ZrTi4Co (space group P4/mmm) by HSE03 → average DOS within approximately ±0.4 eV of the Fermi level 0.858 states/eV per atom, spin polarization near the Fermi level 0.32 %, largest local spin magnetic moment μ_spin 1.529 μB
HfZr2TaS8 (space group C2/m), Bi dopant on a S site (BiS) (site 3 of 4), 1 in 16 by r2SCAN+SOC → average DOS within approximately ±0.4 eV of the Fermi level 0.369 states/eV per atom
HfTa5C6 (space group P4/mmm), Si dopant on a C site (SiC) (site 3 of 4), 1 in 24 by r2SCAN meta-GGA → average DOS within approximately ±0.4 eV of the Fermi level 0.289 states/eV per atom
PtNi3 (space group Cmmm), neutral Ni vacancy (VNi) (site 2 of 3), 32-atom cell by r2SCAN+rVV10 → average DOS within approximately ±0.4 eV of the Fermi level 1.100 states/eV per atom, spin polarization near the Fermi level -71.60 %, net magnetic moment of the simulation cell (spin only) 21.72 μB, largest local spin magnetic moment μ_spin 0.907 μB